DFT results

NRuW (No. 10)
functional: r²SCAN
mean distance from the Ru site to its 3 nearest neighbours: 2.216 Å